First-principles data

At the GGA-PBEsol level, the (10-10) surface of Fe3In (P63/mmc) (9.3 Å film) shows a surface energy per unit area of 1.57 J m-2.